DFT results

Calculations on Se6UZr2 (P-31m) with r2SCAN+rVV10 yield a volume of 27.3 Å^3/atom.
With r2SCAN, we obtain for BPdW (Cmcm) a volume of 11.8 Å^3/atom.
With r2SCAN+U, we obtain for Ba6Mn2Na2O17Ta2 (P-3m1) a volume of 15.1 Å^3/atom.
Calculations on Be3CsF9Zn (P-6c2) with r2SCAN yield a volume of 14.0 Å^3/atom.
With r2SCAN+rVV10, we obtain for C10H18OS4 (P21) a volume of 9.8 Å^3/atom.
Calculations on Ag2NSr6 (P21/c) with r2SCAN yield a volume of 35.2 Å^3/atom.
Calculations on Ba2Fe4O11Sr2 (Cmmm) with r2SCAN+U yield a volume of 12.8 Å^3/atom.
Calculations on F8Gd2LiNa (Cmcm) with r2SCAN yield a volume of 13.2 Å^3/atom.
With r2SCAN, we obtain for BaGe2IrRh (I-4m2) a volume of 21.4 Å^3/atom.
With r2SCAN, we obtain for Ca2TiRh5B2 (P4/mbm) a volume of 14.1 Å^3/atom.
Calculations on B3F12Np (P63/m) with r2SCAN+U yield a volume of 13.0 Å^3/atom.
Calculations on Al2PdPt3Y2 (P3m1) with r2SCAN yield a volume of 18.7 Å^3/atom.
With r2SCAN+rVV10, we obtain for La4SbSe2Te (Imma) a volume of 31.1 Å^3/atom.
Calculations on C24H28N4O4 (P-1) with r2SCAN+rVV10 yield a volume of 8.5 Å^3/atom.
With r2SCAN, we obtain for MoNiRh2 (Pmmn) a volume of 13.3 Å^3/atom.
With r2SCAN+rVV10, we obtain for AgBr6KSn (P-31c) a volume of 33.0 Å^3/atom.
With r2SCAN+rVV10, we obtain for C20H16Cd2N10O16 (P-1) a volume of 9.7 Å^3/atom.
Calculations on BaN5NpTh2 (Immm) with r2SCAN yield a volume of 17.6 Å^3/atom.
Calculations on Ce3PuSe8Tl4 (R-3m) with r2SCAN+rVV10 yield a volume of 30.7 Å^3/atom.
With r2SCAN, we obtain for Al2Hf2Pd (P4/mbm) a volume of 17.9 Å^3/atom.
Calculations on Ce3Cs4LaS8 (R-3m) with r2SCAN+rVV10 yield a volume of 31.7 Å^3/atom.
With r2SCAN+rVV10, we obtain for GeK2NpSe4 (P2/m) a volume of 28.3 Å^3/atom.
Calculations on Ca3Cu2Si4 (C2/m) with r2SCAN yield a volume of 20.2 Å^3/atom.
With r2SCAN, we obtain for Sc4Sb2PS (P2/m) a volume of 21.6 Å^3/atom.
With r2SCAN+rVV10, we obtain for Bi2La2Y (P4/mbm) a volume of 33.1 Å^3/atom.
With r2SCAN+rVV10, we obtain for BaC2O4·2H2O (P21/c) a volume of 10.5 Å^3/atom.
With r2SCAN, we obtain for Gd4IrCd (F-43m) a volume of 27.0 Å^3/atom.
Calculations on TlMgSbI6 (P312) with r2SCAN+rVV10 yield a volume of 41.3 Å^3/atom.
With r2SCAN, we obtain for Cu4AgAu5 (P4/mmm) a volume of 15.1 Å^3/atom.
With r2SCAN, we obtain for Mg3Au2Sn (P4/mmm) a volume of 19.5 Å^3/atom.
Calculations on GeRhZr4 (I422) with r2SCAN yield a volume of 19.8 Å^3/atom.
With r2SCAN+rVV10, we obtain for Na4HgBr4 (I4/m) a volume of 30.0 Å^3/atom.